Calculations on Sc13Mg3 (Amm2) with r2SCAN yield a Sc 3d orbital occupancy per atom of 1.9 and an occupied Sc 3d band center relative to the Fermi level of -0.89 eV.

Calculations on TaAg₂CsTe₄ (Ama2) with r2SCAN+rVV10 yield a Cs 5p orbital occupancy per atom of 6.0, a centroid of the occupied Cs 5p PDOS (E_VBM = 0) of -8.72 eV, an Ag 4d orbital occupancy per atom of 9.8, a centroid of the occupied Ag 4d PDOS (E_VBM = 0) of -4.32 eV, a Ta 5d orbital occupancy per atom of 4.0 and a centroid of the occupied Ta 5d PDOS (E_VBM = 0) of -2.47 eV.

Calculations on NbC2H6SeCl5 (Cmc21) with r2SCAN+rVV10 yield a Nb 4d orbital occupancy per atom of 3.5, a C 2p orbital occupancy per atom of 3.4, a centroid of the occupied C 2p PDOS (E_VBM = 0) of -4.22 eV, a H 1s orbital occupancy per atom of 0.7, a centroid of the occupied H 1s PDOS (E_VBM = 0) of -5.15 eV and a Se 4p orbital occupancy per atom of 3.9.

Calculations on CdMg₂S₃ (Fdd2) with r2SCAN yield a Cd 4d orbital occupancy per atom of 10, a centroid of the occupied Cd 4d PDOS (E_VBM = 0) of -7.04 eV, a S 3p orbital occupancy per atom of 5.4 and a centroid of the occupied S 3p PDOS (E_VBM = 0) of -1.51 eV.

Calculations on Na4CdU3N8 (R-3m) with r2SCAN yield a N 2p orbital occupancy per atom of 3.9 and a centroid of the occupied N 2p PDOS (E_VBM = 0) of -2.16 eV.

Calculations on BaU2S5 (P21/c) with r2SCAN yield a Ba 5p orbital occupancy per atom of 6.0, a centroid of the occupied Ba 5p PDOS (E_VBM = 0) of -12.90 eV, a U 6d orbital occupancy per atom of 2.3, a U 5f orbital occupancy per atom of 2.9, a centroid of the occupied U 5f PDOS (E_VBM = 0) of -0.89 eV and a S 3p orbital occupancy per atom of 4.6.

With r2SCAN+rVV10, we obtain for CrCsGeTe₃ (P2₁/m) a Ge 4p orbital occupancy per atom of 2.4, a Te 5s orbital occupancy per atom of 1.8, a centroid of the occupied Te 5s PDOS (E_VBM = 0) of -11.05 eV, a Te 5p orbital occupancy per atom of 4.5 and a centroid of the occupied Te 5p PDOS (E_VBM = 0) of -2.53 eV.

Calculations on AgPd₇Se₂ (I4/mmm) with r2SCAN yield a Pd 4d orbital occupancy per atom of 9.3, an occupied Pd 4d band center relative to the Fermi level of -2.67 eV, an Ag 4d orbital occupancy per atom of 9.9, an occupied Ag 4d band center relative to the Fermi level of -4.07 eV, a Se 4p orbital occupancy per atom of 4.2 and an occupied Se 4p band center relative to the Fermi level of -5.65 eV.

Calculations on MgSr₃I₆Br₂ (C2/m) with r2SCAN+rVV10 yield an I 5p orbital occupancy per atom of 5.7, a centroid of the occupied I 5p PDOS (E_VBM = 0) of -1.24 eV, a Br 4p orbital occupancy per atom of 5.8 and a centroid of the occupied Br 4p PDOS (E_VBM = 0) of -1.93 eV.

With r2SCAN+U, we obtain for Ba2YWO6 (C2/m) an O 2p orbital occupancy per atom of 5.0 and a centroid of the occupied O 2p PDOS (E_VBM = 0) of -4.08 eV.

Calculations on C₈H₆BCl₂N (P-1) with r2SCAN+rVV10 yield a N 2p orbital occupancy per atom of 3.4, a centroid of the occupied N 2p PDOS (E_VBM = 0) of -6.34 eV, a Cl 3p orbital occupancy per atom of 5.1 and a centroid of the occupied Cl 3p PDOS (E_VBM = 0) of -3.18 eV.

Calculations on Al₂Ti₄CO (P-3m1) with r2SCAN yield a Ti 3d orbital occupancy per atom of 2.8, an occupied Ti 3d band center relative to the Fermi level of -2.13 eV, an Al 3p orbital occupancy per atom of 2.3, an occupied Al 3p band center relative to the Fermi level of -2.87 eV, a C 2p orbital occupancy per atom of 3.3 and an occupied C 2p band center relative to the Fermi level of -3.49 eV.